Q: What does HSE06 give for a sulfur–tungsten defect pair (SO–WHf) in baddeleyite-type hafnium dioxide (charge -1, spin 3/2, on the O site with 3 Hf at a mean 2.08 Å, about C1 symmetry, nucleus: Hf with 7 O at 2.05 to 2.31 Å, 3.13 Å from the atom with the most spin) (remark: hardly checked against measurements for such a metal; the isotropic part lacks core polarization)?
A: The principal component of A(¹⁷⁷Hf) with the smallest absolute value is 5.68 MHz, the ¹⁷⁷Hf HFC principal value A_ii (second largest in magnitude) is 5.95 MHz and the ¹⁷⁷Hf HFC principal value A_ii (greatest in magnitude) is 6.21 MHz.